Relaxed structures from a DFT study of Ge on Al's site next to Hf on Al's site in Al2O3 (R-3c)

They can include metastable forms and reference structures, such as a clean host or a free molecule. Learned potentials proposed many of the starting structures, and made any amorphous part.

A periodic cell (Al74GeHfO114, charge -1, net moment 1 μB), relaxed in DD-r2SCAN (32.2% exact exchange):
190
Lattice="4.7188 10.8976 -4.2966 7.0782 -9.5354 -4.2966 -11.797 -1.3622 -4.2966" pbc="T T T"
O -0.718 -1.485 -11.818
O 1.643 0.104 -11.82
O -0.907 1.332 -11.84
Al 0.012 -0.015 -10.976
Al 0.003 -2.735 -10.502
Al -2.362 1.274 -10.51
Al 2.383 1.348 -10.514
O -1.625 -5.341 -9.672
O -3.792 -4.085 -9.674
O 0.917 -4.083 -9.656
O -1.632 -2.845 -9.663
O 3.085 -2.831 -9.655
O -4.004 -1.271 -9.657
O 0.737 -1.276 -9.667
O 5.436 -1.247 -9.652
O -1.427 -0.075 -9.675
O 3.284 -0.003 -9.667
O -4.022 1.223 -9.655
O 0.782 1.195 -9.657
O 5.442 1.249 -9.668
O 3.094 2.827 -9.677
O 0.952 4.078 -9.655
O -1.465 2.478 -9.56
O -4.2 4.116 -9.56
Al -4.671 -5.447 -8.841
Al 0.008 -5.45 -8.832
Al -2.362 -1.38 -8.826
Al 2.367 -1.365 -8.833
Al 7.073 -1.369 -8.832
Al 0.114 2.646 -8.789
Al -4.845 2.664 -8.789
Al 4.705 2.711 -8.834
Hf -2.36 4.086 -8.804
Al -2.349 6.949 -8.789
Al -4.671 -8.209 -8.37
Al -2.326 -4.069 -8.354
Al 2.361 -4.084 -8.357
Al -4.712 -0.013 -8.357
Al 4.72 -0.007 -8.355
Al 9.436 -0.039 -8.354
Al 2.366 4.099 -8.357
Al -4.734 8.173 -8.357
Al 0.002 -0.033 -8.349
O -0.897 -9.537 -7.522
O -3.044 -8.307 -7.526
O -5.142 -6.684 -7.532
O -0.714 -6.699 -7.518
O 1.453 -5.452 -7.517
O -3.186 -5.397 -7.503
O -5.42 -4.176 -7.544
O -0.7 -4.192 -7.519
O 3.995 -4.201 -7.512
O -3.074 -2.604 -7.522
O 1.638 -2.616 -7.519
O 6.349 -2.62 -7.517
O -5.631 -1.353 -7.523
O -0.91 -1.379 -7.512
O 3.808 -1.36 -7.525
O 8.516 -1.385 -7.519
O -3.072 -0.115 -7.521
O 1.644 -0.125 -7.515
O 6.352 -0.119 -7.517
O -5.486 1.439 -7.516
O 8.716 1.371 -7.503
O 3.986 1.458 -7.522
O -3.349 2.658 -7.516
O 1.496 2.703 -7.516
O 6.125 2.702 -7.526
O 8.579 3.708 -7.532
O -0.628 3.944 -7.516
O 3.986 3.973 -7.523
O -7.818 5.563 -7.512
O 1.634 5.57 -7.521
O -3.102 5.657 -7.516
O -5.642 6.803 -7.521
O -3.09 8.117 -7.516
O -0.666 1.414 -7.443
O -5.521 3.955 -7.443
O -0.893 6.89 -7.443
Ge -7.079 -6.811 -7.168
Al -2.347 -6.815 -6.685
Al 2.363 -6.819 -6.688
Al -4.713 -2.707 -6.679
Al 0.009 -2.725 -6.677
Al 4.71 -2.725 -6.688
Al 9.432 -2.733 -6.677
Al 2.362 1.345 -6.674
Al -7.095 1.368 -6.674
Al -2.355 1.366 -6.691
Al 7.068 1.353 -6.685
Al -4.718 5.442 -6.691
Al 4.699 5.445 -6.679
Al -0.007 5.451 -6.691
Al -2.347 9.546 -6.674
Al 2.356 -9.543 -6.218
Al -4.642 -5.407 -6.213
Al 0.005 -5.447 -6.21
Al 4.718 -5.449 -6.171
Al -2.352 -1.355 -6.205
Al 2.353 -1.356 -6.218
Al 7.076 -1.368 -6.21
Al -7.079 -1.334 -6.217
Al -9.43 2.726 -6.218
Al -4.722 2.722 -6.197
Al 0.002 2.723 -6.197
Al 4.694 2.71 -6.217
Al -2.36 6.814 -6.196
Al 2.348 6.813 -6.205
Al 7.003 6.857 -6.213
O 3.067 -8.082 -5.408
O 0.903 -6.823 -5.376
O 5.64 -6.828 -5.361
O -1.617 -5.556 -5.36
O 3.063 -5.558 -5.361
O 7.824 -5.563 -5.408
O 0.714 -3.966 -5.377
O 5.452 -3.961 -5.361
O -8.728 -3.939 -5.358
O -3.941 -3.922 -5.378
O -1.44 -2.715 -5.366
O 3.264 -2.702 -5.408
O -6.146 -2.644 -5.36
O -8.715 -1.458 -5.381
O 0.718 -1.461 -5.375
O 5.437 -1.458 -5.376
O -3.983 -1.448 -5.371
O -6.359 0.121 -5.37
O -1.642 0.111 -5.359
O 3.079 0.111 -5.372
O -8.522 1.364 -5.372
O -3.81 1.363 -5.358
O 0.921 1.364 -5.356
O 5.619 1.355 -5.381
O -6.358 2.607 -5.356
O -1.642 2.617 -5.37
O 3.073 2.606 -5.37
O -3.992 4.2 -5.37
O 0.724 4.192 -5.358
O 5.362 4.173 -5.36
O -1.446 5.443 -5.37
O 3.244 5.448 -5.371
O 0.724 6.696 -5.359
O 5.367 6.721 -5.378
O 3.07 8.284 -5.366
O 0.905 9.525 -5.375
O -6.133 -5.232 -5.264
Al 4.696 -8.216 -4.544
Al -2.343 -4.08 -4.53
Al 2.333 -4.047 -4.544
Al -9.42 -0.005 -4.537
Al -4.721 0.008 -4.536
Al -0.004 0.007 -4.535
Al 4.713 0.018 -4.537
Al -2.36 4.086 -4.527
Al 2.353 4.081 -4.536
Al 4.704 8.184 -4.53
Al 2.304 -6.835 -4.073
Al -4.692 -2.706 -4.052
Al -0.033 -2.704 -4.057
Al 4.725 -2.665 -4.073
Al -7.074 1.366 -4.059
Al -2.363 1.363 -4.061
Al 2.353 1.364 -4.059
Al 0 5.445 -4.061
Al 4.689 5.463 -4.052
O 1.606 -5.33 -3.247
O -0.927 -4.085 -3.225
O 3.64 -3.835 -3.236
O -3.07 -2.822 -3.215
O 1.547 -2.785 -3.206
O -5.433 -1.238 -3.218
O -0.739 -1.235 -3.222
O 3.996 -1.207 -3.229
O -3.273 0.002 -3.222
O 1.439 0.007 -3.221
O -5.446 1.254 -3.229
O -0.725 1.26 -3.22
O 3.988 1.267 -3.225
O -3.079 2.836 -3.215
O 1.636 2.83 -3.229
O -0.917 4.089 -3.215
O 3.788 4.087 -3.218
O 1.634 5.337 -3.222
Al -2.365 -1.354 -2.381
Al 2.356 -1.349 -2.388
Al 0.004 2.732 -2.392
Al -0.005 0.004 -1.913
O 0.901 -1.347 -1.063
O -1.642 -0.123 -1.081
O 0.738 1.469 -1.08

A periodic cell (Al74GeHfO114, charge -2), relaxed in DD-r2SCAN (32.2% exact exchange):
190
Lattice="4.7188 10.8976 -4.2966 7.0782 -9.5354 -4.2966 -11.797 -1.3622 -4.2966" pbc="T T T"
O -0.733 -1.474 -11.809
O 1.607 0.07 -11.786
O -0.925 1.364 -11.81
Al 0.009 -0.002 -10.972
Al 2.359 1.362 -10.657
Al 0.014 -2.719 -10.5
Al -2.345 1.363 -10.504
O -1.629 -5.308 -9.663
O -3.793 -4.081 -9.657
O 0.909 -4.094 -9.669
O -1.627 -2.824 -9.668
O 3.066 -2.838 -9.684
O -3.971 -1.257 -9.681
O 0.713 -1.27 -9.654
O 5.448 -1.248 -9.678
O -1.446 -0.008 -9.678
O 3.277 0.01 -9.671
O 0.729 1.243 -9.671
O -3.969 1.254 -9.663
O 5.461 1.253 -9.654
O -1.632 2.849 -9.684
O 3.07 2.833 -9.671
O -3.791 4.081 -9.668
O 0.903 4.103 -9.654
O -1.641 5.346 -9.669
Al 0.007 -5.46 -8.828
Al -4.718 -5.448 -8.816
Al -2.346 -1.356 -8.831
Al 7.066 -1.354 -8.831
Al 2.362 -1.344 -8.85
Al -4.69 2.727 -8.824
Al 0.014 2.713 -8.85
Al 4.701 2.717 -8.85
Al -2.373 6.81 -8.828
Al -2.352 -4.094 -8.356
Al 2.349 -4.094 -8.368
Al -4.712 -0.006 -8.362
Al 9.44 0.01 -8.356
Al -2.362 4.098 -8.368
Al -4.681 -8.182 -8.319
Al 0.016 0.011 -8.347
Al 4.701 0.009 -8.347
Al 2.36 4.067 -8.347
Al -4.731 8.21 -8.319
O 3.825 -1.441 -7.599
O -0.801 1.494 -7.6
O 4.053 4.033 -7.599
O -0.865 -9.541 -7.489
O -3.103 -8.238 -7.489
O -5.443 -6.703 -7.51
O -0.716 -6.692 -7.513
O 1.446 -5.454 -7.523
O -3.27 -5.44 -7.513
O -5.438 -4.221 -7.514
O -0.722 -4.201 -7.524
O 3.979 -4.199 -7.521
O 1.62 -2.671 -7.521
O -3.06 -2.629 -7.517
O 6.368 -2.616 -7.525
O -5.527 -1.442 -7.538
O -0.925 -1.358 -7.518
O 8.525 -1.335 -7.517
O 1.621 -0.205 -7.504
O -7.439 -0.125 -7.525
O -3.091 -0.121 -7.525
O 6.356 -0.122 -7.518
O -5.39 1.499 -7.523
O 4.085 1.506 -7.504
O 8.717 1.475 -7.524
O -3.267 2.74 -7.521
O 6.221 2.738 -7.521
O 1.371 2.785 -7.504
O -5.43 3.992 -7.521
O -0.764 4.019 -7.521
O 8.718 3.98 -7.523
O -7.783 5.574 -7.514
O -3.088 5.561 -7.523
O 1.645 5.566 -7.518
O -5.63 6.811 -7.51
O -0.919 6.812 -7.524
O -3.079 8.052 -7.513
Al -7.069 -6.818 -6.686
Al -2.366 -6.819 -6.675
Al 2.348 -6.816 -6.686
Al -4.679 -2.771 -6.681
Al -0.022 -2.735 -6.687
Al 4.74 -2.734 -6.694
Al 9.457 -2.666 -6.681
Al -2.379 1.348 -6.694
Al 7.097 1.348 -6.687
Al -7.006 1.411 -6.673
Al -4.718 5.46 -6.686
Al 0.002 5.472 -6.687
Al 4.716 5.472 -6.694
Al -2.364 9.544 -6.675
Al 2.361 -1.498 -6.26
Al -0.119 2.791 -6.26
Al 4.835 2.794 -6.26
Al 2.347 -9.526 -6.203
Al -4.722 -5.464 -6.203
Al -0.007 -5.462 -6.207
Al 4.689 -5.437 -6.206
Al -6.984 -1.384 -6.222
Al -2.375 -1.374 -6.21
Al 7.096 -1.37 -6.21
Al -4.694 2.743 -6.206
Al -9.467 2.817 -6.222
Al -2.368 6.823 -6.207
Al 2.356 6.83 -6.21
Al 7.082 6.78 -6.206
Hf 2.359 1.362 -6.146
O 3.306 -0.232 -5.477
O 0.505 1.339 -5.477
O 3.266 2.979 -5.477
O 3.091 -8.063 -5.373
O 0.923 -6.823 -5.388
O 5.6 -6.784 -5.371
O -1.644 -5.556 -5.382
O 3.07 -5.569 -5.372
O -8.722 -4.018 -5.371
O -3.992 -3.99 -5.372
O 0.711 -4.001 -5.367
O 5.45 -3.991 -5.373
O 3.284 -2.806 -5.384
O -6.142 -2.747 -5.366
O -1.463 -2.744 -5.385
O -8.638 -1.581 -5.361
O -3.998 -1.486 -5.361
O 0.698 -1.517 -5.391
O 5.496 -1.526 -5.366
O -1.71 0.089 -5.366
O -3.823 1.362 -5.373
O 5.683 1.363 -5.391
O -8.469 1.483 -5.361
O -6.317 2.629 -5.371
O -1.713 2.645 -5.384
O -3.999 4.212 -5.372
O 0.696 4.24 -5.391
O 5.506 4.247 -5.384
O -1.462 5.471 -5.367
O 3.291 5.522 -5.366
O 0.714 6.725 -5.385
O 5.45 6.716 -5.373
O 3.071 8.291 -5.361
O 0.899 9.538 -5.372
O 7.791 -5.543 -5.337
Al -9.438 0 -5.263
O -6.337 0.11 -5.337
Al 4.725 -8.161 -4.532
Al -2.361 -4.101 -4.535
Al 2.347 -4.114 -4.528
Al -4.72 -0.002 -4.519
Al -0.07 -0.043 -4.533
Al 4.79 -0.039 -4.533
Al -2.377 4.111 -4.528
Al 2.357 4.168 -4.533
Al 4.717 8.174 -4.519
Al 2.37 -6.816 -4.071
Al -4.729 -2.727 -4.06
Al -0.009 -2.728 -4.065
Al 4.721 -2.747 -4.068
Al -2.381 1.371 -4.068
Al 0.001 5.458 -4.065
Al 4.736 5.462 -4.068
Al -7.105 1.334 -4.022
Ge 2.359 1.362 -3.425
O 1.646 -5.353 -3.225
O -0.919 -4.075 -3.228
O 3.812 -4.105 -3.224
O 1.633 -2.893 -3.226
O -3.107 -2.847 -3.22
O -5.436 -1.26 -3.216
O -0.845 -1.304 -3.241
O 4.021 -1.281 -3.207
O 1.251 -0.307 -3.228
O -3.296 0.009 -3.217
O -0.761 1.244 -3.207
O -5.443 1.254 -3.214
O -3.102 2.837 -3.224
O 1.468 3.156 -3.228
O -0.963 4.118 -3.226
O 3.817 4.123 -3.207
O 1.652 5.47 -3.241
Al 2.365 -1.45 -2.376
Al -2.421 -1.374 -2.384
Al -0.079 2.763 -2.376
Al -0.066 -0.072 -1.925
O -1.668 -0.119 -1.069
O 0.59 1.459 -1.064
O 0.904 -1.379 -1.04

A periodic cell (Al74GeHfO114), relaxed in r2SCAN:
190
Lattice="4.7594 10.9914 -4.332 7.1392 -9.6175 -4.332 -11.8986 -1.3739 -4.332" pbc="T T T"
O -0.732 -1.486 -11.914
O 1.651 0.112 -11.905
O -0.919 1.372 -11.909
Al -0.002 -0.007 -11.068
Al -0.001 -2.751 -10.587
Al -2.377 1.375 -10.584
Al 2.379 1.374 -10.571
O 3.097 -2.871 -9.763
O -4.031 -1.269 -9.755
O 0.722 -1.272 -9.76
O 5.5 -1.262 -9.759
O -1.464 -0.011 -9.759
O 5.499 1.261 -9.76
O -1.655 2.875 -9.763
O 0.917 4.132 -9.76
O -1.646 -5.379 -9.738
O -3.825 -4.131 -9.749
O 0.913 -4.127 -9.745
O -1.652 -2.86 -9.746
O 3.305 0.001 -9.743
O -4.024 1.262 -9.74
O 0.728 1.258 -9.743
O 3.105 2.862 -9.743
O -3.829 4.128 -9.743
O -1.651 5.393 -9.745
Al -4.758 -5.495 -8.898
Al 0 -5.493 -8.896
Al -2.386 -1.376 -8.911
Al 2.376 -1.385 -8.927
Al 7.143 -1.378 -8.911
Al -4.74 2.757 -8.897
Al -0.008 2.756 -8.927
Al 4.77 2.75 -8.927
Al -2.378 6.868 -8.896
Al -4.758 -8.239 -8.403
Al -2.382 -4.124 -8.422
Al 2.374 -4.14 -8.429
Al -4.767 0.007 -8.425
Al -0.018 0.002 -8.424
Al 4.766 -0.017 -8.424
Al 9.521 -0.001 -8.422
Al -2.393 4.135 -8.429
Al 2.39 4.135 -8.424
Al -4.764 8.243 -8.403
O 3.857 -1.458 -7.663
O -0.812 1.509 -7.663
O 4.092 4.069 -7.663
O -0.924 -9.618 -7.573
O -3.108 -8.356 -7.573
O -5.489 -6.758 -7.574
O -0.732 -6.761 -7.577
O -3.301 -5.493 -7.582
O 1.454 -5.504 -7.58
O -5.488 -4.242 -7.576
O -0.735 -4.237 -7.579
O 4.029 -4.249 -7.585
O 1.634 -2.69 -7.58
O -3.115 -2.643 -7.584
O 6.428 -2.65 -7.589
O -5.67 -1.387 -7.584
O -0.938 -1.372 -7.58
O 8.605 -1.376 -7.584
O 1.624 -0.213 -7.605
O -3.129 -0.121 -7.589
O 6.416 -0.126 -7.58
O -5.489 1.495 -7.579
O 4.131 1.513 -7.605
O 8.795 1.482 -7.579
O -3.315 2.756 -7.585
O 1.383 2.821 -7.605
O 6.271 2.761 -7.58
O -5.485 4.02 -7.573
O 8.798 4.011 -7.58
O -0.768 4.051 -7.58
O -7.861 5.612 -7.576
O -3.114 5.614 -7.58
O 1.66 5.62 -7.58
O -5.682 6.869 -7.574
O -0.922 6.876 -7.579
O -3.11 8.136 -7.577
Al 4.786 -2.77 -6.753
Al -2.413 1.361 -6.753
Al 4.765 5.53 -6.753
Al -7.132 -6.871 -6.737
Al -2.385 -6.865 -6.736
Al 2.374 -6.875 -6.737
Al -4.759 -2.76 -6.739
Al -0.024 -2.753 -6.741
Al 9.529 -2.741 -6.739
Al -7.111 1.413 -6.702
Al 7.155 1.356 -6.741
Al -4.762 5.502 -6.737
Al 0.007 5.518 -6.741
Al -2.373 9.619 -6.736
Hf 2.379 1.374 -6.412
Al 2.383 -9.617 -6.255
Al -4.762 -5.494 -6.255
Al 0 -5.499 -6.252
Al 4.747 -5.5 -6.252
Al 2.39 -1.518 -6.302
Al -2.406 -1.384 -6.264
Al 7.16 -1.392 -6.264
Al -4.757 2.76 -6.252
Al -0.131 2.811 -6.302
Al 4.879 2.829 -6.302
Al -2.383 6.871 -6.252
Al 2.384 6.897 -6.264
Al 7.148 6.861 -6.252
Al -7.119 -1.383 -6.221
Al -9.522 2.77 -6.221
O 3.334 -0.205 -5.556
O 0.535 1.337 -5.556
O 3.27 2.99 -5.556
O 3.116 -8.137 -5.413
O 0.937 -6.874 -5.431
O 5.675 -6.87 -5.405
O -1.658 -5.597 -5.427
O 3.109 -5.619 -5.411
O 7.862 -5.602 -5.389
O -8.787 -4.016 -5.405
O -4.031 -4.01 -5.414
O 0.725 -4.017 -5.408
O 5.5 -4.035 -5.416
O -6.215 -2.755 -5.406
O 3.321 -2.826 -5.426
O -1.464 -2.745 -5.423
O -8.788 -1.486 -5.405
O -4.046 -1.493 -5.417
O 0.733 -1.493 -5.406
O 5.544 -1.545 -5.408
O -6.403 0.114 -5.389
O -1.731 0.093 -5.408
O -8.598 1.376 -5.405
O -3.865 1.375 -5.416
O 5.685 1.381 -5.406
O -6.408 2.642 -5.405
O -1.728 2.658 -5.426
O -4.041 4.238 -5.411
O 0.72 4.233 -5.406
O 5.546 4.289 -5.426
O -1.462 5.502 -5.408
O 3.325 5.573 -5.408
O 0.734 6.762 -5.423
O 5.503 6.781 -5.416
O 3.11 8.371 -5.417
O 0.922 9.617 -5.414
Al 4.757 -8.245 -4.564
Al -2.378 -4.116 -4.579
Al 2.378 -4.144 -4.565
Al 4.825 -0.068 -4.581
Al -4.76 -0.003 -4.566
Al -0.092 -0.024 -4.581
Al -2.398 4.134 -4.565
Al 2.405 4.213 -4.581
Al 4.757 8.245 -4.566
Al -9.519 0 -4.549
Al 2.398 -6.865 -4.097
Al 4.761 -2.774 -4.094
Al -4.761 -2.746 -4.09
Al 0.01 -2.746 -4.093
Al -7.137 1.37 -4.071
Al -2.404 1.385 -4.094
Al -0.004 5.486 -4.093
Al 4.781 5.51 -4.094
Ge 2.379 1.374 -3.856
O 1.664 -5.378 -3.253
O -0.92 -4.099 -3.257
O -3.112 -2.851 -3.252
O -5.487 -1.265 -3.25
O -0.746 -1.267 -3.252
O 1.655 5.401 -3.252
O 3.844 -4.13 -3.241
O 1.659 -2.864 -3.247
O 4.043 -1.278 -3.231
O 1.412 -0.065 -3.163
O -3.31 0.003 -3.244
O -5.488 1.262 -3.242
O -0.749 1.259 -3.231
O 4.109 1.255 -3.163
O -3.119 2.858 -3.241
O 1.617 2.931 -3.163
O -0.93 4.116 -3.247
O 3.844 4.14 -3.231
Al -2.391 -1.369 -2.407
Al 2.399 -1.419 -2.37
Al -0.049 2.753 -2.37
Al -0.018 -0.013 -1.889
O 0.92 -1.382 -1.057
O -1.659 -0.11 -1.074
O 0.727 1.483 -1.073

A periodic cell (Al74GeHfO114, charge -1, net moment 1 μB), relaxed in r2SCAN:
190
Lattice="4.7594 10.9914 -4.332 7.1392 -9.6175 -4.332 -11.8986 -1.3739 -4.332" pbc="T T T"
O -0.725 -1.498 -11.915
O 1.657 0.105 -11.916
O -0.915 1.343 -11.937
Al 0.011 -0.015 -11.068
Al 0.003 -2.758 -10.587
Al -2.383 1.288 -10.595
Al 2.403 1.36 -10.598
O -1.638 -5.386 -9.752
O -3.824 -4.121 -9.754
O -1.44 -0.072 -9.753
O 3.121 2.852 -9.757
O 0.925 -4.118 -9.735
O -1.646 -2.869 -9.742
O 3.111 -2.855 -9.734
O -4.039 -1.282 -9.736
O 0.742 -1.286 -9.747
O 5.483 -1.258 -9.733
O 3.312 -0.003 -9.747
O -4.057 1.232 -9.733
O 0.787 1.208 -9.737
O 5.489 1.259 -9.748
O 0.96 4.115 -9.733
O -1.483 2.51 -9.642
O -4.224 4.15 -9.642
Al -4.711 -5.494 -8.916
Al 0.008 -5.497 -8.906
Al -2.383 -1.391 -8.901
Al 2.387 -1.376 -8.908
Al 7.133 -1.381 -8.906
Al -4.882 2.688 -8.864
Al 0.112 2.672 -8.864
Al 4.746 2.734 -8.908
Hf -2.38 4.122 -8.863
Al -2.371 7.005 -8.864
Al -4.712 -8.28 -8.436
Al -2.345 -4.103 -8.42
Al 2.382 -4.119 -8.424
Al -4.753 -0.013 -8.424
Al 0.002 -0.032 -8.415
Al 4.76 -0.007 -8.422
Al 9.517 -0.04 -8.42
Al 2.387 4.134 -8.424
Al -4.775 8.244 -8.424
O -0.905 -9.619 -7.584
O -3.069 -8.379 -7.588
O -0.72 -6.757 -7.58
O -5.176 -6.741 -7.594
O 1.466 -5.499 -7.578
O -3.211 -5.441 -7.563
O -5.466 -4.212 -7.605
O -0.705 -4.228 -7.581
O 4.029 -4.237 -7.574
O -3.1 -2.626 -7.583
O 1.652 -2.637 -7.581
O 6.403 -2.643 -7.578
O -5.68 -1.365 -7.584
O -0.918 -1.39 -7.573
O 3.84 -1.371 -7.588
O 8.589 -1.398 -7.581
O -3.099 -0.116 -7.582
O 1.658 -0.126 -7.577
O 6.406 -0.121 -7.579
O 8.791 1.379 -7.563
O -5.532 1.452 -7.579
O 4.02 1.47 -7.584
O -3.377 2.681 -7.577
O 1.508 2.726 -7.579
O 6.176 2.725 -7.588
O 8.648 3.73 -7.594
O -0.634 3.978 -7.577
O 4.021 4.008 -7.584
O -7.885 5.611 -7.573
O 1.649 5.618 -7.582
O -3.129 5.705 -7.577
O -5.691 6.863 -7.582
O -3.116 8.186 -7.579
O -0.674 1.429 -7.506
O -5.565 3.99 -7.506
O -0.901 6.946 -7.506
Ge -7.14 -6.87 -7.22
Al -2.367 -6.873 -6.743
Al 2.384 -6.879 -6.745
Al 9.514 -2.757 -6.734
Al -4.753 -2.731 -6.736
Al 0.01 -2.747 -6.734
Al 4.749 -2.748 -6.745
Al -7.156 1.379 -6.731
Al -2.376 1.378 -6.748
Al 2.382 1.357 -6.731
Al 7.129 1.364 -6.743
Al -4.758 5.49 -6.748
Al -0.006 5.497 -6.748
Al 4.741 5.493 -6.736
Al -2.368 9.628 -6.731
Al 2.376 -9.626 -6.268
Al -4.684 -5.456 -6.263
Al 0.006 -5.494 -6.259
Al -2.373 -1.366 -6.255
Al 2.373 -1.367 -6.268
Al 7.137 -1.38 -6.259
Al -7.14 -1.347 -6.266
Al -9.51 2.749 -6.268
Al 4.735 2.734 -6.266
Al 2.369 6.872 -6.255
Al 7.066 6.915 -6.263
Al 4.759 -5.496 -6.221
Al -4.762 2.746 -6.246
Al 0.002 2.747 -6.246
Al -2.38 6.872 -6.246
O 3.093 -8.152 -5.454
O 7.892 -5.611 -5.454
O 3.292 -2.725 -5.454
O 0.911 -6.881 -5.42
O 5.688 -6.885 -5.403
O -1.63 -5.604 -5.404
O 3.091 -5.605 -5.403
O -8.804 -3.973 -5.401
O -3.978 -3.959 -5.421
O 0.72 -3.999 -5.422
O 5.498 -3.997 -5.403
O -6.2 -2.671 -5.405
O -1.453 -2.739 -5.41
O -8.79 -1.471 -5.425
O -4.018 -1.462 -5.415
O 0.723 -1.473 -5.42
O 5.483 -1.471 -5.42
O -6.413 0.122 -5.415
O -1.656 0.112 -5.403
O 3.105 0.112 -5.416
O -8.595 1.376 -5.416
O -3.843 1.374 -5.402
O 0.928 1.376 -5.401
O 5.668 1.367 -5.425
O -6.413 2.629 -5.401
O -1.657 2.639 -5.415
O 3.1 2.629 -5.415
O -4.026 4.236 -5.415
O 0.73 4.228 -5.402
O 5.412 4.21 -5.405
O -1.458 5.49 -5.415
O 3.274 5.495 -5.415
O 0.73 6.753 -5.403
O 5.417 6.778 -5.421
O 3.097 8.355 -5.41
O 0.913 9.607 -5.42
O -6.193 -5.287 -5.31
Al 4.736 -8.287 -4.584
Al -2.364 -4.116 -4.569
Al 2.353 -4.081 -4.584
Al -9.501 -0.005 -4.576
Al -4.762 0.007 -4.576
Al -0.004 0.008 -4.574
Al 4.754 0.018 -4.576
Al -2.38 4.122 -4.567
Al 2.374 4.116 -4.576
Al 4.745 8.254 -4.569
Al 2.324 -6.893 -4.104
Al -4.734 -2.73 -4.083
Al -0.034 -2.727 -4.088
Al 4.766 -2.689 -4.104
Al -7.134 1.378 -4.09
Al -2.384 1.374 -4.092
Al 2.373 1.376 -4.09
Al 0.001 5.492 -4.092
Al 4.731 5.509 -4.083
O 1.62 -5.375 -3.273
O -0.936 -4.12 -3.251
O 3.665 -3.86 -3.262
O 4.03 -1.216 -3.256
O -5.493 1.264 -3.256
O 4.022 1.279 -3.252
O 1.651 2.855 -3.256
O -3.098 -2.847 -3.241
O 1.558 -2.808 -3.231
O -5.48 -1.249 -3.245
O -0.746 -1.245 -3.249
O -3.302 0.001 -3.249
O 1.451 0.008 -3.248
O -0.731 1.271 -3.246
O -3.105 2.86 -3.242
O -0.925 4.124 -3.242
O 3.821 4.122 -3.245
O 1.649 5.383 -3.249
Al -2.386 -1.366 -2.402
Al 2.376 -1.361 -2.411
Al 0.005 2.756 -2.413
Al -0.005 0.004 -1.927
O 0.908 -1.358 -1.072
O -1.657 -0.124 -1.09
O 0.743 1.482 -1.088
